First-principles data

Within r2SCAN, a Ga atom (bonded to 5 O; 3.91 Å from the defect) at an O vacancy holding one H (charge +1; as H on metal; the missing O was bonded to 1 In, 1 Ga and 2 Zn; nearest metals Ga at 1.9 Å, Zn at 2.1 Å, Zn at 2.5 Å, In at 2.6 Å and Ga at 3.5 Å) in amorphous InGaZnO4 (cooled at 3 K/ps) (remark: not checked against measurements; a learned potential made the glass; without the cell's charged background, about 0.2 eV higher per unit of positive charge; with the core hole its sign may differ) is found to have an initial-state Ga 1s binding-energy shift (relative to its element's mean in the defect-free film) of -0.45 eV and an initial-state Ga 1s binding-energy shift (relative to the same atom without the defect) of 0.15 eV.